Computed values

We ran RPBE on a 3-atom iridium nucleus on clean TiN(111) (Ti-terminated) (lowest total energy among the structures sampled, no cluster-surface reaction) (remark: the same calculation in r2SCAN+rVV10 missed its lab check; the slab's magnetism may be an artefact) and found that its energy gain per atom on clustering of isolated adatoms (positive if clustering is favorable) is -0.01 eV, its ΔE for detaching one adatom to infinite separation on the surface is 0.09 eV, its energy per atom relative to the bulk metal is -0.69 eV and its cohesive energy per atom of the adsorbed cluster, including its bonding to the surface, vs. free atoms (positive = bound) is 7.22 eV.
We ran DFT (PBEsol) on a supported W_5 cluster on bare c-TaN(100) with a distorted substrate (lowest total energy among the structures sampled, no cluster-surface reaction) (remark: the same calculation in r2SCAN+rVV10 missed its lab check; rests on an intact structure that is metastable against reacting with the surface; a soft, vacancy-free slab, unlike the real crystal) and found that its energy gain per atom on clustering of isolated adatoms (positive if clustering is favorable) is 1.99 eV, its ΔE for detaching one adatom to infinite separation on the surface is 2.58 eV, its energy per atom relative to the bulk metal is 2.08 eV, its cohesive energy per atom of the adsorbed cluster, including its bonding to the surface, vs. free atoms (positive = bound) is 7.07 eV and its fragmentation energy, N → 3 + 2 atoms, both fragments adsorbed is 3.59 eV.
When Ru_2 cluster on the clean GaN(10-10) surface (lowest total energy among the structures sampled, no cluster-surface reaction) is calculated with rev-vdW-DF2 (remark: the same calculation in r2SCAN+rVV10 missed its lab check), the energy gain per atom on clustering of isolated adatoms (positive if clustering is favorable) is 1.25 eV, the ΔE for detaching one adatom to infinite separation on the surface is 2.49 eV, the energy per atom relative to the bulk metal is 2.60 eV and the cohesive energy per atom of the adsorbed cluster, including its bonding to the surface, vs. free atoms (positive = bound) is 4.56 eV.
We ran rev-vdW-DF2 on a 5-atom bismuth nucleus on the clean monoclinic HfO2(-111) surface (lowest total energy among the structures sampled, no cluster-surface reaction) (remark: the same calculation in r2SCAN+rVV10 missed its lab check) and found that its energy gain per atom on clustering of isolated adatoms (positive if clustering is favorable) is 1.32 eV, its ΔE for detaching one adatom to infinite separation on the surface is 0.88 eV, its cohesive energy per atom of the adsorbed cluster, including its bonding to the surface, vs. free atoms (positive = bound) is 2.39 eV and its fragmentation energy, N → 3 + 2 atoms, both fragments adsorbed is 0.99 eV.
We ran RPBE on a 2-atom Al cluster on Ru(0001), with a full layer of H in fcc hollows (lowest total energy among the structures sampled, no cluster-surface reaction) (remark: the same calculation in r2SCAN+rVV10 missed its lab check; rests on an intact structure that is metastable against reacting with the surface) and found that its energy gain per atom on clustering of isolated adatoms (positive if clustering is favorable) is 0.34 eV, its ΔE for detaching one adatom to infinite separation on the surface is 0.69 eV, its energy per atom relative to the bulk metal is 0.48 eV and its cohesive energy per atom of the adsorbed cluster, including its bonding to the surface, vs. free atoms (positive = bound) is 2.68 eV.
When Co(0001)-supported Ag4 cluster (lowest total energy among the structures sampled, no cluster-surface reaction) is calculated with r²SCAN+rVV10 (remark: this method missed its lab check), the energy gain per atom on clustering of isolated adatoms (positive if clustering is favorable) is 0.15 eV, the ΔE for detaching one adatom to infinite separation on the surface is 0.23 eV, the energy per atom relative to the bulk metal is 0.19 eV, the cohesive energy per atom of the adsorbed cluster, including its bonding to the surface, vs. free atoms (positive = bound) is 2.98 eV and the fragmentation energy, N → 2 + 2 atoms, both fragments adsorbed is 0.37 eV.
When Cu6/4H-SiC(0001):H (one H on each top-layer Si) (lowest total energy among the structures sampled, no cluster-surface reaction) is calculated with DFT (PBEsol) (remark: the same calculation in r2SCAN+rVV10 missed its lab check; rests on an intact structure that is metastable against reacting with the surface), the energy gain per atom on clustering of isolated adatoms (positive if clustering is favorable) is 1.42 eV, the energy per atom relative to the bulk metal is 1.63 eV, the cohesive energy per atom of the adsorbed cluster, including its bonding to the surface, vs. free atoms (positive = bound) is 2.44 eV, the fragmentation energy, N → 4 + 2 atoms, both fragments adsorbed is 2.28 eV and the fragmentation energy, N → 3 + 3 atoms, both fragments adsorbed is 2.68 eV.
When W_2 on the (101) surface of α-cristobalite SiO2 bearing 4.9 F atoms per nm² (lowest total energy among the structures sampled, no cluster-surface reaction) is calculated with HSE06+D3(BJ)//r²SCAN+rVV10 (remark: the same calculation in r2SCAN+rVV10 missed its lab check; rests on an intact structure that is metastable against reacting with the surface; the flat form isn't level), the energy gain per atom on clustering of isolated adatoms (positive if clustering is favorable) is 1.84 eV, the ΔE for detaching one adatom to infinite separation on the surface is 3.67 eV and the cohesive energy per atom of the adsorbed cluster, including its bonding to the surface, vs. free atoms (positive = bound) is 2.18 eV.
We ran DFT (PBEsol) on a cluster of 2 Co atoms on a single layer of 1T-HfS2 (lowest total energy among the structures sampled, no cluster-surface reaction) (remark: the same calculation in r2SCAN+rVV10 missed its lab check; rests on an intact structure that is metastable against reacting with the surface) and found that its energy gain per atom on clustering of isolated adatoms (positive if clustering is favorable) is -0.20 eV, its ΔE for detaching one adatom to infinite separation on the surface is -0.40 eV, its energy per atom relative to the bulk metal is 1.17 eV and its cohesive energy per atom of the adsorbed cluster, including its bonding to the surface, vs. free atoms (positive = bound) is 4.65 eV.
We ran HSE06+D3(BJ)//r²SCAN+rVV10 on Rh2 cluster on defective freestanding 1L-MoS2, with 1 of every 16 top-face S atoms missing (lowest total energy among the structures sampled, no cluster-surface reaction) (remark: the same calculation in r2SCAN+rVV10 missed its lab check; each separated part has a vacancy of its own) and found that its energy gain per atom on clustering of isolated adatoms (positive if clustering is favorable) is -0.84 eV and its ΔE for detaching one adatom to infinite separation on the surface is -1.68 eV.
When Cu(100)-supported Ir3 cluster (lowest total energy among the structures sampled, no cluster-surface reaction) is calculated with DFT (PBEsol) (remark: the same calculation in r2SCAN+rVV10 missed its lab check; rests on an intact structure that is metastable against reacting with the surface), the energy gain per atom on clustering of isolated adatoms (positive if clustering is favorable) is 0.87 eV, the ΔE for detaching one adatom to infinite separation on the surface is 1.57 eV, the energy per atom relative to the bulk metal is 1.76 eV and the cohesive energy per atom of the adsorbed cluster, including its bonding to the surface, vs. free atoms (positive = bound) is 6.62 eV.
When Al_4 cluster on the clean GaAs(110) surface (lowest total energy among the structures sampled, no cluster-surface reaction) is calculated with rev-vdW-DF2 (remark: the same calculation in r2SCAN+rVV10 missed its lab check; the flat form isn't level), the energy gain per atom on clustering of isolated adatoms (positive if clustering is favorable) is 0.57 eV, the energy per atom relative to the bulk metal is 0.61 eV, the cohesive energy per atom of the adsorbed cluster, including its bonding to the surface, vs. free atoms (positive = bound) is 2.74 eV and the fragmentation energy, N → 2 + 2 atoms, both fragments adsorbed is 1.19 eV.
We ran r²SCAN+rVV10 on Ru_6 on graphene (lowest total energy among the structures sampled, no cluster-surface reaction) (remark: this method missed its lab check) and found that its energy gain per atom on clustering of isolated adatoms (positive if clustering is favorable) is 2.23 eV, its ΔE for detaching one adatom to infinite separation on the surface is 3.37 eV, its energy per atom relative to the bulk metal is 3.04 eV, its cohesive energy per atom of the adsorbed cluster, including its bonding to the surface, vs. free atoms (positive = bound) is 3.63 eV, its fragmentation energy, N → 4 + 2 atoms, both fragments adsorbed is 4.80 eV and its fragmentation energy, N → 3 + 3 atoms, both fragments adsorbed is 5.44 eV.
We ran r²SCAN+rVV10 on a 3-atom Bi cluster on the bare (001) surface of tetragonal, β-Mo2N-type W2N (lowest total energy among the structures sampled, no cluster-surface reaction) (remark: this method missed its lab check; the slab's magnetism may be an artefact; the surface is metastable, as it has a lower form) and found that its energy gain per atom on clustering of isolated adatoms (positive if clustering is favorable) is -0.58 eV and its cohesive energy per atom of the adsorbed cluster, including its bonding to the surface, vs. free atoms (positive = bound) is 4.01 eV.
We ran DFT (PBEsol) on a 6-atom Au cluster on Ti(0001) (lowest form found, unreacted with the surface) (remark: the same calculation in r2SCAN+rVV10 missed its lab check; the program warned about an electronic state; the slab's magnetism may be an artefact) and found that its energy gain per atom on clustering of isolated adatoms (positive if clustering is favorable) is -0.03 eV, its ΔE for detaching one adatom to infinite separation on the surface is -0.07 eV, its energy per atom relative to the bulk metal is -0.93 eV, its cohesive energy per atom of the adsorbed cluster, including its bonding to the surface, vs. free atoms (positive = bound) is 4.66 eV, its fragmentation energy, N → 4 + 2 atoms, both fragments adsorbed is -0.08 eV and its fragmentation energy, N → 3 + 3 atoms, both fragments adsorbed is -0.12 eV.
When Mo(110)-supported Co5 cluster (lowest total energy among the structures sampled, no cluster-surface reaction) is calculated with RPBE (remark: the same calculation in r2SCAN+rVV10 missed its lab check; its magnetic state differs between methods), the energy gain per atom on clustering of isolated adatoms (positive if clustering is favorable) is 0.14 eV, the ΔE for detaching one adatom to infinite separation on the surface is 0.18 eV, the energy per atom relative to the bulk metal is 0.26 eV, the cohesive energy per atom of the adsorbed cluster, including its bonding to the surface, vs. free atoms (positive = bound) is 4.09 eV and the fragmentation energy, N → 3 + 2 atoms, both fragments adsorbed is 0.32 eV.